Calculated properties

| Formula | Symmetry | Theory | Remark | Highest optical phonon frequency at Γ [cm^-1] |
|---|---|---|---|---|
| WGeSi | C2/m, No. 12 | PET-OMAD-S (machine-learned potential) | without LO-TO splitting | 392 |